Simulation summary

| Crystal | Space group | Functional | Remark | ΔHf [eV per atom] |
|---|---|---|---|---|
| Pd3VTi4 | P4/mmm | DFT (PBEsol) | - | -0.42 |
| VMoC2 | R3m | RPA@r2SCAN | - | -0.29 |
| AuAg2Y2Ca | I4mm | HSE06 hybrid DFT | - | -0.50 |
| InAlCdO4 | Imma | DFT-LDA | - | -2.16 |
| In2AlP2Bi | P-3m1 | r2SCAN meta-GGA | - | -0.12 |
| ZrZn2O4 | Imma | HSE06 hybrid DFT | - | -2.32 |
| GaCu2BaS4 | I-42m | optB86b-vdW | doubtful: it includes the strain energy of another functional's geometry | -0.97 |
| ordered Mg0.6Hg0.4S0.2Se0.8 | R3m | BEEF-vdW | - | -0.83 |
| Sr2ZnO2Br2 | C2/m | MACE-MPA-0 (machine-learned potential) | - | -2.30 |
| LaCuZn2Al | Imm2 | OFR2 | doubtful: it includes the strain energy of another functional's geometry | -0.37 |
| ordered K0.5Rb0.5HI2 | I422 | RPA@r2SCAN | - | -0.95 |
| Ni2AlSi | Fm-3m | r2SCAN meta-GGA | - | -0.54 |
| TaAlSr2O6 | P4/mmm | DFT (PBEsol) | - | -3.12 |
| Hf3TaN | Pm-3m | MS0 | - | -0.70 |
| HgPbSnO2Cl2 | Cm | mBEEF | - | -1.06 |
| Ir2Mo5Nb | P-4m2 | MS2 | doubtful: it includes the strain energy of another functional's geometry | -0.14 |
| TiV4C4 | I4/m | r2SCAN meta-GGA | - | -0.74 |
| ordered AlSe0.5S0.5 | R3m | PBEsol+D3 | - | -0.82 |
| PtIrW2 | Pmm2 | PET-OMat-S (machine-learned potential) | - | -0.28 |
| GaAl3NAs3 | P3m1 | r2SCAN meta-GGA | - | -0.50 |
| Zn3CdBe3S7 | R3m | r2SCAN+D3(BJ)-ATM | - | -1.03 |
| CuMgBa | P-6m2 | DFT (PBEsol) | - | 0.07 |
| InNi2Ba2 | R-3m | HSE06 hybrid DFT | - | -0.18 |
| Cd2MgTe3 | Cmc21 | TM | - | -0.50 |